Simulation summary

Formula & Space group & System & Theory & Remark & Result \\
\hline
In2Ga2Te3S3 & Cm & - & DFT (r2SCAN) & doubtful & extinction coefficient at 193 nm 2.246 \\
monoclinic IrRuCa$_{2}$O$_{6}$ & C2/m, monoclinic & - & DFT (r2SCAN) & doubtful: two programs disagree under PBEsol & extinction coefficient at 193 nm 1.494 \\
trigonal GaIn$_{2}$N$_{3}$ & P31m, trigonal & neutral N vacancy defect (next to 1 Ga and 3 In), cell size N$_{atoms}$ = 36 & DFT (r2SCAN) & doubtful & extinction coefficient at 193 nm 1.142 \\
rhombohedral AgBS$_{2}$ & R3c, rhombohedral & - & DFT-PBEsol & - & extinction coefficient at 193 nm 1.362; long-wavelength refractive index (mean over directions) 2.454 \\
monoclinic Ti$_{3}$SrO$_{7}$ & P2$_{1}$/m, monoclinic & - & DFT-PBEsol & doubtful: two programs disagree under PBEsol & extinction coefficient at 193 nm 1.094 \\
orthorhombic CsH$_{2}$I & Pmmn, orthorhombic & - & DFT-PBEsol & - & extinction coefficient at 193 nm 1.182; mean electronic relative permittivity 2.950; long-wavelength refractive index (mean over directions) 1.718 \\